Computed values

GaMgZn2 (P4/mmm) / DFT-r2SCAN / resistivity times mean free path along worst axis 7.65 ×10⁻¹⁶ Ω m²
Bi2InRb3S6 (C2/m) / DFT-HSE06 / theoretical band gap 2.4 eV